First-principles data

According to HSE06, TaNbCrFe [P4mm] has a calculated E$_{gap}$ of 0.00 eV.
According to MACE-MPA-0 (machine-learned potential), the neutral Ba vacancy (site 3 of 3) in NbTaMgBa$_3$O$_9$ [#156] (30-atom cell, chemical potentials of the pure elements) has a ΔE$_f$ of 7.75 eV.
According to r²SCAN+D3(BJ)-ATM, a neutral S vacancy (next to 1 Ag and 3 Ti) in Ti3Ag3S8 [R-3m] (28-atom cell) (remark: doubtful: the average over energy may be far from the value at the Fermi level itself, and can even change the other way) has a mean density of states in a window of roughly ±0.4 eV centred on E$_F$ of 0.447 states/eV per atom.
According to optPBE-vdW, a Sb-on-Se substitution (site 2 of 10) in a sheet of ordered Hf$_{0.6}$Zr$_{0.2}$Ti$_{0.2}$Se$_2$ (1 out of 20) has a calculated energy of the lowest unoccupied state relative to the highest occupied state of 0.000 eV.
At the PBEsol level, a Ga-on-Pd substitution in MnP-type PdSi [#62] (1 out of 16) shows a mean density of states in a window of roughly ±0.4 eV centred on E$_F$ of 0.310 states/eV per atom.
According to HSE06, the neutral In vacancy in InAu$_4$Sc$_2$Mg [#166] (32 atoms/cell) has a mean density of states in a window of roughly ±0.4 eV centred on E$_F$ of 0.408 states/eV per atom.
According to PBEsol, InPdCoHf [#216] (remark: doubtful: the average over energy may be far from the value at the Fermi level itself, and can even change the other way) has a spin polarization around the Fermi energy of -9.64 %.
According to HSE12s, RhTeBr [#11] has a calculated direct band gap of 1.567 eV and a hole conductivity effective mass (directional harmonic mean) of 0.736 m_0.